crystal, space group, case, theory, E_vac − EF [eV]
Ta₂N(101̄0), P3̄1m, -, r2SCAN, 3.42
Sc₅Si₂Sb₂(100), Cmce, -, r2SCAN, 4.44
ScNiIrSi₃(116), I4/mmm, no spin, r2SCAN, 4.46
TiMo₃(010), Immm, -, r2SCAN, 4.56
Co₃Ni₇(112̄), C2/m, -, r2SCAN, 4.95
NaIrIn5, P4/mmm, (100) surface, r2SCAN, 3.95
Zr3FeN, Cmcm, (023) surface, r2SCAN, 3.84
pyrite-type RhSe₂(110), Pa3̄, -, r2SCAN, 5.17
MgZr₅Ru₆(011̄4), P3̄m1, -, r2SCAN, 4.20
La₂Al₇(101̄1), P3̄m1, -, r2SCAN, 4.11
ScCrC₂(101̄0), P6₃/mmc, -, r2SCAN, 3.18
Ti₄Fe(121), I4/m, -, r2SCAN, 4.25
TiW₂Ge₆(021), C222, -, r2SCAN, 4.74
Hf₂NbSi₂(310), P4/mbm, -, r2SCAN, 4.16
B2 PdAl, Pm-3m, (111) surface, r2SCAN, 4.53
ThCr2Si2-type SrRh₂As₂(001), -, -, r2SCAN, 1.61
Ti₇Ni₆(202̄5), R3̄m, -, r2SCAN, 3.92
Ba₃CrSe₅(101̄0), P6₃/mcm, -, r2SCAN, 2.01
TiW₇(113), P4/mmm, -, r2SCAN, 4.42
Rh7Ir2, P-3m1, (01-12) surface, r2SCAN+rVV10, 5.23
ordered ScIn₁.₅Al₀.₅(010), Cmmm, -, r2SCAN, 3.93
Sc₃TiNi₄(104), P4/mmm, no spin, r2SCAN, 3.65
Pr₃GaTe₂(101̄), C2/m, -, r2SCAN+rVV10, 3.52
TaMn₃Pd₁₂(114), P4/mmm, -, r2SCAN, 4.76